{"formula": "trigonal AlZrO2N", "sg": "#156", "xc": "rev-vdW-DF2", "area-normalized exfoliation energy [meV/Å²]": 30.7}
{"formula": "tetragonal lithium cyanide", "sg": "#129", "xc": "rev-vdW-DF2", "area-normalized exfoliation energy [meV/Å²]": 26.3}
{"formula": "rhombohedral AlSbO3", "sg": "#148", "xc": "rev-vdW-DF2", "area-normalized exfoliation energy [meV/Å²]": 12.3}
{"formula": "tetragonal BaPbF4", "sg": "#129", "xc": "rev-vdW-DF2", "area-normalized exfoliation energy [meV/Å²]": 14.6}